Simulation summary

crystal; symmetry; method; magnitude of CQ(Cu) [MHz]; highest NQR transition frequency for Cu [MHz]; electric field gradient Vzz at S [×10²¹ V/m²]; (Vxx − Vyy)/Vzz at the S site; magnitude of CQ(S) [MHz]; highest NQR transition frequency for S [MHz]
C9H9CuNO2S; P-1; r2SCAN+rVV10; 27.6; 14.3; 16.5; 0.25; 27.7; 14.0